First-principles data

* amorphous In-Zn oxide (In:Zn = 1:5), Zn atom (bonded to 4 O; 3.76 Å from the defect) at an O vacancy (charge 0; the missing O was bonded to 1 In and 3 Zn; nearest metals Zn at 1.7 Å, Zn at 1.9 Å, Zn at 2.0 Å, In at 2.6 Å and Zn at 3.1 Å): LAK on r2SCAN geometries (remark: such values missed their lab check; a learned potential made the glass; it may ionize in a larger cell) ⁶⁷Zn NMR quadrupolar coupling parameter C_Q 14.8 MHz
* Ga-Zn-O in the amorphous phase (Ga:Zn at. ratio 1:1), Zn atom (bonded to 4 O; 3.85 Å from the defect) at interstitial H (charge +1; as a hydroxyl; nearest metals Ga at 2.4 Å, Zn at 2.5 Å, Ga at 2.6 Å, Zn at 3.1 Å and Zn at 3.1 Å): DFT (r2SCAN) (remark: such values missed their lab check; a learned potential made the glass; includes a lasting rearrangement of the glass) ⁶⁷Zn NMR quadrupolar coupling parameter C_Q -31.2 MHz, η (EFG) 0.41
* amorphous In-Zn oxide (In:Zn = 1:3), Zn atom (bonded to 4 O; 2.99 Å from the defect) at interstitial H (charge -1; as H on metal; nearest metals Zn at 1.7 Å, Zn at 1.8 Å, Zn at 2.4 Å, Zn at 3.0 Å and Zn at 3.3 Å): DFT (r2SCAN) (remark: such values missed their lab check; a learned potential made the glass; it may ionize in a larger cell; usually not the lowest form at this charge) ⁶⁷Zn NMR quadrupolar coupling parameter C_Q -22.8 MHz, η (EFG) 0.84
* amorphous Ga-Zn oxide (Ga:Zn = 2:1), Zn atom (bonded to 3 O; to 4 O without the defect; 3.68 Å from the defect) at interstitial H (charge -1; as a hydroxyl; nearest metals Ga at 2.5 Å, Zn at 2.5 Å, Zn at 2.5 Å, Ga at 3.0 Å and Ga at 3.0 Å): HSE06 on r2SCAN geometries (remark: such values missed their lab check; a learned potential made the glass; metals trap two of the electrons; includes a lasting rearrangement of the glass) ⁶⁷Zn NMR quadrupolar coupling parameter C_Q 52.0 MHz
* amorphous In-Ga-Zn-O (In:Ga:Zn = 2:1:3), Zn atom (bonded to 4 O; to 5 O without the defect; 2.43 Å from the defect) at interstitial H (charge -1; as a hydroxyl; nearest metals Zn at 2.4 Å, Zn at 2.5 Å, Ga at 2.5 Å, In at 2.8 Å and Ga at 3.0 Å): LAK on r2SCAN geometries (remark: such values missed their lab check; a learned potential made the glass; metals trap two of the electrons, and in HSE06 such forms are almost never as stable as charge +1; includes a lasting rearrangement of the glass) ⁶⁷Zn NMR quadrupolar coupling parameter C_Q -13.9 MHz
* amorphous Ga-Zn oxide (Ga:Zn = 1:5), Zn atom (bonded to 4 O; 3.39 Å from the defect) at an O vacancy (charge 0; the missing O was bonded to 1 Ga and 3 Zn; nearest metals Ga at 1.4 Å, Zn at 1.7 Å, Zn at 2.0 Å, Zn at 2.3 Å and Zn at 3.4 Å): DFT (r2SCAN) (remark: such values missed their lab check; a learned potential made the glass) ⁶⁷Zn NMR quadrupolar coupling parameter C_Q -11.1 MHz, η (EFG) 0.44
* In-Zn-O in the amorphous phase (In:Zn at. ratio 1:1), Zn atom (bonded to 4 O at 1.89 to 2.09 Å), defect-free quenched configuration #7: LAK on r2SCAN geometries (remark: such values missed their lab check; a learned potential made the glass) ⁶⁷Zn NMR quadrupolar coupling parameter C_Q 28.5 MHz
* In-Zn-O in the amorphous phase (In:Zn at. ratio 1:2), Zn atom (bonded to 4 O at 1.93 to 2.10 Å), defect-free quenched configuration #6: r2SCAN with semicore states (remark: such values missed their lab check; a learned potential made the glass; the sign means little, as η is near 1) ⁶⁷Zn NMR quadrupolar coupling parameter C_Q 17.2 MHz